Within DFT-HSE06, BaCaZnNSb (space group No. 11) is found to have a ρ_calc of 4.964 g/cm^3, a nearest-neighbor distance averaged over all atoms of 2.314 angstrom, an a of 7.162 angstrom, a unit-cell parameter b of 4.207 angstrom, a lattice constant c of 8.825 angstrom and a lattice angle β of the conventional cell of 107.8 deg.
Within DFT (LDA), Cr3Co5 (space group No. 65) is found to have a magnetization M of 0.00 μB/atom.
Within DFT-r2SCAN, Mo at the Ti position (Mo_Ti) in LiNbO3-type ZnTiO3 (space group No. 161) (1 out of 8) is found to have an energy of substitution of 4.49 eV.
Vanadium at the In position (6-fold site) in Pd2In3 (space group No. 164) (1 out of 18) was studied in HISS, where its N(E) within ~0.4 eV of E_F equals 0.233 states/eV per atom, its electron spin polarization in an energy window around E_F equals 1.73 %, its net magnetic moment of the simulation cell (spin only) equals 2.939 μ_B and its largest local magnetic moment (spin contribution) equals 2.735 μ_B.
ScHfPd6 (space group No. 194) was studied in DFT-PBEsol, where its N(E) within ~0.4 eV of E_F equals 0.531 states/eV per atom.
Au3Ag2 (110) (space group No. 83) (18.0 Å thick) was studied in r2SCAN+D3(BJ)+SOC (remark: doubtful: it includes the strain energy of another functional's geometry), where its E_surf equals 1.57 J m⁻².
BaCu2O2 (space group No. 141) was studied in DSH, where its calculated largest eigenvalue gap in the neighborhood of the Fermi level equals 3.505 eV and its calculated occupied-unoccupied gap equals 3.505 eV.
Within HSEsol, ordered Hf0.5Ti0.5NbO4 (space group No. 6) is found to have a N(E) within ~0.4 eV of E_F of 0.154 states/eV per atom.
A neutral Y self-interstitial (Y_i) in YScCSe (space group No. 186) (32-atom host supercell, chemical potentials taken from the elemental phases) was studied in PET-OMat-S (machine-learned potential), where its formation energy E_f equals 4.97 eV.
Within r2SCAN+rVV10, a neutral Zn-on-Sb antisite in CsTlZn2Sb2 (space group P-3m1) (24-atom cell) (remark: doubtful: the moment doesn't fit the electron count, so bands are partly filled on this k-mesh) is found to have a net magnetic moment of the simulation cell (spin only) of 0.889 μ_B and a largest local magnetic moment (spin contribution) of 0.088 μ_B.
Zn at the Pd position (Zn_Pd) in PdCu5 (space group No. 65) (25% Zn substitution) was studied in DFT (LDA), where its N(E) within ~0.4 eV of E_F equals 0.296 states/eV per atom.
Within r2SCAN+rVV10, CoPtNiAl3 (space group P4/mmm) is found to have a N(E) within ~0.4 eV of E_F of 0.413 states/eV per atom.
SrPt2InSb (space group P21/m) was studied in PET-OMat-S (machine-learned potential) (remark: without LO-TO splitting), where its ω_max(Γ) equals 175 cm-1.
Within DFT-HSE06, Fe12Co3Ni (space group No. 221) (remark: doubtful: it includes the strain energy of another functional's geometry) is found to have a heat of formation of -0.12 eV per atom.
Within DFT-PBEsol, P at the Te position (P_Te) in Rb4HfTe4 (space group No. 121) (1 out of 16) is found to have an energy of substitution of 2.23 eV.
Within DFT-r2SCAN, the (11-20) surface of Nb4B2SnGe (space group P-6m2) (4.9 Å film) is found to have an E_surf of 2.47 J m⁻².